V_O–H complex with a single H in a-InGaZnO4 (quenched at 3 K/ps) by DD-PBE0 (remark: a learned potential made the glass; not checked against measurements; leaves out levels buried in the valence band; some of its traps are shallow in r2SCAN, and may ionise in a larger cell) => standard deviation over sites of the occupied Kohn-Sham defect level, charge -1 0.31 eV